First-principles data

r2SCAN on HSE06 geometries predicts that a manganese substitutional on hafnium in monoclinic HfO2 (P21/c) (charge -2, spin 5/2, about C1 symmetry, nucleus: O with 2 Hf at 1.96 to 2.05 Å and 1 Mn at 2.09 Å, 2.09 Å from the atom with the most spin) has a ¹⁷O quadrupole coupling constant of 0.39 MHz and an atomic spin population (Voronoi partitioning) of 0.058 electrons.

r2SCAN on HSE06 geometries gives an oxygen monovacancy paired with a phosphorus substitutional on silicon in low quartz (SiO2) (charge 0, spin 1/2, about C1 symmetry, nucleus: O with 2 Si at 1.61 to 1.64 Å, 1.64 Å from the atom with the most spin, the higher in isotropic coupling's size of 2 such) a ¹⁷O quadrupole coupling constant of -4.35 MHz and an atomic spin population (Voronoi partitioning) of 0.077 electrons.